Q: What does vdW-DF2 give for TiNbCo₆ (space group Fm3̄m, #225)?
A: The V/N is 12.5 Å3/atom.

Task: estimate the r2SCAN+rVV10 result for Ti2TaV3C4 (space group P-3m1) (at 16 GPa).
Answer: V/N 10.8 Å3/atom

Task: estimate the PET-OMat-S (machine-learned potential) result for TiMo₃ (space group Immm, #71).
Answer: V/N 15.7 Å3/atom

Q: What does LDA give for Mg2Au2Ga (space group Fdd2)?
A: The V/N is 17.6 Å3/atom.

Q: What does PBEsol give for RbKCl2F12 (space group R-3) (+1% biaxial strain in the (11-20) plane)?
A: The V/N is 15.2 Å3/atom.

Q: What does PBEsol give for Cs2TeO4 (space group I4/mmm)?
A: The V/N is 18.0 Å3/atom.

Q: What does PBEsol give for Sc₈AsP₅Se₂ (space group Immm, #71)?
A: The V/N is 18.7 Å3/atom.

Task: estimate the r2SCAN result for Sr2CuO2ClBr (space group I4mm).
Answer: V/N 18.9 Å3/atom